DFT results

amorphous SiO2 with 4.1 OH per 100 Å² of surface, reaction O-H* + Hf(NMe2)4 → O-Hf(NMe2)3* + HNMe2 (Hf(NMe2)4 = tetrakis(dimethylamido)hafnium) at a full inhibitor layer of HCOOH (bound by HCOOH + OH* → CHO2* + H2O; 4.1 per nm²), less one molecule per cell,, supercell area 1.45 nm², p_gas = 10 Pa
functional: transition-state theory on rev-vdW-DF2//r2SCAN+rVV10
remark: not checked against measurements; from a constrained structure, not a true saddle; one patch of a glass that a learned potential made; the slab has a lower form; with estimated vibrations
Arrhenius activation energy of the reaction from the adsorbed state (250 °C): 0.04 eV
log10 of the rate constant of the reaction from the adsorbed state in s⁻¹ (250 °C): 12.7
log10 of the reverse rate constant in s⁻¹ (250 °C): 3.5
log10 of the reaction probability per collision (250 °C): -2.6

pristine TiN(100), reaction [C5H9O2]* + Ru(EtCp)2 → EtCp* + [C5H9O2]Ru(EtCp)* (Ru(EtCp)2 = bis(ethylcyclopentadienyl)ruthenium) at a full inhibitor layer of pivalic acid (bound by tBuCOOH → C5H9O2* + ½ H2; 3.9 per nm²), less one molecule per cell,, supercell area 1.78 nm², p_gas = 10 Pa
functional: transition-state theory on r2SCAN+rVV10
remark: not checked against measurements; a lower path may exist; a structure isn't fully relaxed; from a constrained structure, not a true saddle; its electronic state is in doubt; with estimated vibrations
Arrhenius activation energy of the reaction from the adsorbed state (250 °C): 7.19 eV
log10 of the prefactor of the reaction from the adsorbed state in s⁻¹ (250 °C): 13.5
log10 of the rate constant of the reaction from the adsorbed state in s⁻¹ (250 °C): -55.8

a-Si3N4 surface bearing 4.3 NH2 groups and 4.3 NH groups per nm², reaction N-H* + AlEt3 → N-AlEt2* + C2H6 (AlEt3 = triethylaluminium), supercell area 1.16 nm², p_gas = 10 Pa
functional: transition-state theory on optB88-vdW//r2SCAN+rVV10
remark: r2SCAN+rVV10 missed its lab check on sticking probabilities; its edge-sharing tetrahedra may be unusually reactive; one patch of a glass that a learned potential made; the slab has a lower form
Arrhenius activation energy of the reaction from the adsorbed state (250 °C): 0.92 eV
log10 of the rate constant of the reaction from the adsorbed state in s⁻¹ (250 °C): 3.4
log10 of the reverse rate constant in s⁻¹ (250 °C): 1.0
log10 of the reaction probability per collision (250 °C): -0.1

pristine Cu(111), reaction Ru(tmm)(CO)3 → Ru(CO)3* + tmm* (Ru(tmm)(CO)3 = tricarbonyl(trimethylenemethane)ruthenium) at a full inhibitor layer of butylamine (bound by BuNH2 → C4H10N* + ½ H2; 6.1 per nm²), supercell area 1.48 nm², p_gas = 10 Pa
functional: transition-state theory on rev-vdW-DF2//r2SCAN+rVV10
remark: not checked against measurements; a surface atom is drawn up, over an unknown barrier; from a constrained structure, not a true saddle; its electronic state is in doubt; with estimated vibrations
Arrhenius activation energy of the reaction from the adsorbed state (250 °C): 3.17 eV
log10 of the rate constant of the reaction from the adsorbed state in s⁻¹ (250 °C): -17.2
log10 of the reaction probability per collision (250 °C): -33.5

Cu2O(100) with a bridging OH density of 5.6 nm⁻², as a model of the native oxide on Cu, reaction Ru(EtCp)2 → C14H17Ru* + H* (by C-H scission, and then H2O leaves to the gas, taking the surface's OH with it; Ru(EtCp)2 = bis(ethylcyclopentadienyl)ruthenium), supercell area 1.43 nm², p_gas = 10 Pa
functional: transition-state theory on HSE06-D3(BJ)//r2SCAN+rVV10
remark: r2SCAN+rVV10 missed its lab check on sticking probabilities
Arrhenius activation energy of the reaction from the adsorbed state (250 °C): 1.56 eV
log10 of the rate constant of the reaction from the adsorbed state in s⁻¹ (250 °C): -1.5
log10 of the reverse rate constant in s⁻¹ (250 °C): -0.1
log10 of the reaction probability per collision (250 °C): -8.2

pristine Mo(110), reaction [C6H5N]H* + ZnEt2 → [C6H5N]ZnEt* + C2H6 (ZnEt2 = diethylzinc) at a full inhibitor layer of aniline (bound by aniline → C6H6N* + ½ H2; 2.6 per nm²), supercell area 1.54 nm², p_gas = 10 Pa
functional: transition-state theory on rev-vdW-DF2//r2SCAN+rVV10
remark: not checked against measurements; its electronic state is in doubt; with estimated vibrations
Arrhenius activation energy of the reaction from the adsorbed state (250 °C): 1.36 eV
log10 of the rate constant of the reaction from the adsorbed state in s⁻¹ (250 °C): 0.1
log10 of the reverse rate constant in s⁻¹ (250 °C): -6.5
Arrhenius activation energy of desorption of the gaseous product (250 °C): 0.27 eV
log10 of the rate constant of desorption of the gaseous product in s⁻¹ (250 °C): 10.9

amorphous Al2O3 with 7.2 OH per 100 Å² of surface, reaction [C2H3O2]* + Mo(CO)6 → [C2H3O2]Mo(CO)5* + CO at a full inhibitor layer of acetic acid (bound by AcOH + OH* → C2H3O2* + H2O; 5.4 per nm²), supercell area 1.11 nm², p_gas = 10 Pa
functional: transition-state theory on ωB97M-V//r2SCAN+rVV10
remark: not checked against measurements; one patch of a glass that a learned potential made; the reference layer relaxed to a lower form; the slab has a lower form; with estimated vibrations
Arrhenius activation energy of the reaction from the adsorbed state (250 °C): 1.20 eV
log10 of the rate constant of the reaction from the adsorbed state in s⁻¹ (250 °C): 1.5
log10 of the reverse rate constant in s⁻¹ (250 °C): 7.3
log10 of the reaction probability per collision (250 °C): -9.9

amorphous HfO2 with 6.7 OH per 100 Å² of surface, reaction [C6H6N]* + HfCp2Me2 → Me* + [C6H6N]Hf(C5H5)2Me (HfCp2Me2 = bis(cyclopentadienyl)dimethylhafnium) at a full inhibitor layer of aniline (bound by aniline + OH* → C6H6N* + H2O; 4.2 per nm²), supercell area 1.19 nm², p_gas = 10 Pa
functional: transition-state theory on r2SCAN+rVV10
remark: not checked against measurements; one patch of a glass that a learned potential made; with estimated vibrations
Arrhenius activation energy of the reaction from the adsorbed state (250 °C): 2.36 eV
log10 of the prefactor of the reaction from the adsorbed state in s⁻¹ (250 °C): 11.3
log10 of the rate constant of the reaction from the adsorbed state in s⁻¹ (250 °C): -11.5
log10 of the reverse rate constant in s⁻¹ (250 °C): -9.0
Arrhenius activation energy of desorption of the gaseous product (250 °C): 0.91 eV
log10 of the prefactor of desorption of the gaseous product in s⁻¹ (250 °C): 19.7

bare (010) surface plane of NiSi (Pnma indexing, shortest cell edge along b), reaction aniline → NHPh* + H* (by N-H scission), supercell area 1.13 nm², p_gas = 10 Pa
functional: transition-state theory on rev-vdW-DF2//r2SCAN+rVV10
remark: this method missed its lab check on sticking probabilities; the slab has a lower form
Arrhenius activation energy of the reaction from the adsorbed state (250 °C): 0.75 eV
log10 of the rate constant of the reaction from the adsorbed state in s⁻¹ (250 °C): 5.8
log10 of the reverse rate constant in s⁻¹ (250 °C): 12.4
log10 of the reaction probability per collision (250 °C): 0.0

amorphous TiO2 with 4.1 OH per 100 Å² of surface, reaction O-H* + MoO2Cl2 → O-MoO2Cl* + HCl at a full inhibitor layer of trimethoxy(propyl)silane (bound by Si(nPr)(OMe)3 + H* → SiC5H13O2* + CH4O; 2.0 per nm²), supercell area 1.46 nm², p_gas = 10 Pa
functional: transition-state theory on ωB97M-V//r2SCAN+rVV10
remark: not checked against measurements; from a constrained structure, not a true saddle; one patch of a glass that a learned potential made; the products lie above the transition state; with estimated vibrations
Arrhenius activation energy of the reaction from the adsorbed state (400 °C): 0.81 eV
log10 of the rate constant of the reaction from the adsorbed state in s⁻¹ (400 °C): 7.1
log10 of the reaction probability per collision (400 °C): -0.7

Si(100) (2×1) reconstructed surface with every dimer atom capped by one Cl, reaction MoO2Cl2 → MoO2Cl2(Cl)* (in which the surface's Si-Cl bond parts, with what it took from the surface in brackets), supercell area 1.18 nm², p_gas = 10 Pa
functional: transition-state theory on rev-vdW-DF2//r2SCAN+rVV10
remark: this method missed its lab check on sticking probabilities
Arrhenius activation energy of the reaction from the adsorbed state (250 °C): 0.47 eV
log10 of the rate constant of the reaction from the adsorbed state in s⁻¹ (250 °C): 6.4
log10 of the reverse rate constant in s⁻¹ (250 °C): 7.0
log10 of the forward rate per site in s⁻¹, ignoring the reverse reaction (250 °C): -4.1

OH-passivated 4H-SiC(0001) (one Si–OH bond per topmost Si), reaction O-H* + SiMe3(NMe2) → O-SiMe3* + HNMe2 (SiMe3(NMe2) = (dimethylamino)trimethylsilane), supercell area 0.98 nm², p_gas = 10 Pa
functional: transition-state theory on ωB97M-V//r2SCAN+rVV10
remark: r2SCAN+rVV10 missed its lab check on sticking probabilities; a higher saddle may lie on the way; on the hexagonally stacked one of this polytype's two terraces
Arrhenius activation energy of the reaction from the adsorbed state (250 °C): 1.71 eV
log10 of the rate constant of the reaction from the adsorbed state in s⁻¹ (250 °C): -7.8
log10 of the reverse rate constant in s⁻¹ (250 °C): -9.0
log10 of the reaction probability per collision (250 °C): -20.1

bare Ru(0001), reaction Hf(NEtMe)4 → C12H31HfN4* + H* (by C-H scission; Hf(NEtMe)4 = tetrakis(ethylmethylamido)hafnium) at a full inhibitor layer of 3-hexyne (bound by hexyne → C6H9* + ½ H2; 3.2 per nm²), less one molecule per cell,, 1.57 nm² cell, gas at 10 Pa
functional: transition-state theory on r2SCAN+rVV10
remark: not checked against measurements; an unconfirmed saddle; with estimated vibrations
Arrhenius activation energy of the reaction from the adsorbed state (250 °C): 0.76 eV
log10 of the prefactor of the reaction from the adsorbed state in s⁻¹ (250 °C): 9.7
log10 of the rate constant of the reaction from the adsorbed state in s⁻¹ (250 °C): 2.5
log10 of the reaction probability per collision (250 °C): -11.7

AlN(0001) with 0.75 ML NH2 + 0.25 ML NH3 on the surface Al atoms, reaction N-H* + Mo(NtBu)2(NMe2)2 → N-Mo(NtBu)2(NMe2)* + HNMe2 (Mo(NtBu)2(NMe2)2 = bis(tert-butylimido)bis(dimethylamido)molybdenum), supercell area 1.00 nm², p_gas = 10 Pa
functional: transition-state theory on HSE06-D3(BJ)//r2SCAN+rVV10
remark: r2SCAN+rVV10 missed its lab check on sticking probabilities; a lower path may exist; crowded by its periodic images; the polar slab has an unscreened field
Arrhenius activation energy of the reaction from the adsorbed state (250 °C): 1.25 eV
log10 of the rate constant of the reaction from the adsorbed state in s⁻¹ (250 °C): -3.1

model native oxide of Mo: a-MoO3, 4.1 OH nm⁻², reaction O-H* + Mo(NMe2)4 → O-Mo(NMe2)3* + HNMe2 (Mo(NMe2)4 = tetrakis(dimethylamido)molybdenum), supercell area 1.46 nm², p_gas = 10 Pa
functional: transition-state theory on r2SCAN+rVV10
remark: this method missed its lab check on sticking probabilities; a higher saddle may lie on the way; a structure isn't fully relaxed; an unconfirmed saddle; one patch of a glass that a learned potential made
Arrhenius activation energy of the reaction from the adsorbed state (250 °C): 0.98 eV
log10 of the prefactor of the reaction from the adsorbed state in s⁻¹ (250 °C): 11.8
log10 of the rate constant of the reaction from the adsorbed state in s⁻¹ (250 °C): 2.4
log10 of the reaction probability per collision (250 °C): 0.0

pristine W(110), reaction [I]* + HfCl4 → Cl* + [I]HfCl3* at a full inhibitor layer of iodoethane (bound by EtI → C2H4* + I* + ½ H2; 2.7 per nm²), less one molecule per cell,, supercell area 1.48 nm², p_gas = 10 Pa
functional: transition-state theory on optB88-vdW//r2SCAN+rVV10
remark: not checked against measurements; the reference layer relaxed to a lower form; with estimated vibrations
Arrhenius activation energy of the reaction from the adsorbed state (250 °C): 0.29 eV
log10 of the rate constant of the reaction from the adsorbed state in s⁻¹ (250 °C): 10.4
log10 of the reverse rate constant in s⁻¹ (250 °C): 7.3
log10 of the forward rate per site in s⁻¹, ignoring the reverse reaction (250 °C): 4.1